Calculated properties

fcc strontium was studied in r2SCAN0, where its net magnetic moment μ equals 0.2 μ_B/atom. cubic V4GaS8 was studied in DFT-PBE, where its net magnetic moment μ equals 0.4 μ_B/atom. In experiments on V4GaS8 (F-43m), the saturation moment per atom is 0.062 μB. Within HSE06+D3, tetragonal In5CoCe [No. 123] (remark: in its own antiferromagnetic order) is found to have a net magnetic moment μ of 0.0 μ_B/atom. Within PBE0, orthorhombic NiCeC2 [No. 38] (remark: in its own antiferromagnetic order) is found to have a net magnetic moment μ of 0.0 μ_B/atom. Within PBE+U, triclinic CuWO4 [P-1] (remark: in its own antiferromagnetic order) is found to have a net magnetic moment μ of 0.0 μ_B/atom. YbVO4 [I41/amd] was studied in r2SCAN0, where its net magnetic moment μ equals 0.2 μ_B/atom. Within r2SCAN+D3, calcite-type nickel carbonate (remark: D3 may have made this false; in its own antiferromagnetic order) is found to have a net magnetic moment μ of 0.0 μ_B/atom. Within PBE+D3, B2 ruthenium aluminide [No. 221] is found to have a net magnetic moment μ of 0.0 μ_B/atom. Within revPBE, tetragonal copper metaborate [No. 122] (remark: in its own antiferromagnetic order) is found to have a net magnetic moment μ of 0.0 μ_B/atom. antiperovskite tetrairon nitride was studied in r2SCANh, where its net magnetic moment μ equals 2.3 μ_B/atom. As measured, it has a saturation moment per atom of 1.78 μB (0 K, absolute saturation). monoclinic chromium(II) sulfide was studied in rev-vdW-DF2 (remark: in its own antiferromagnetic order), where its net magnetic moment μ equals 0.0 μ_B/atom. α-Cr2Zr was studied in HSE06+D3 (remark: in its own antiferromagnetic order), where its net magnetic moment μ equals 0.0 μ_B/atom.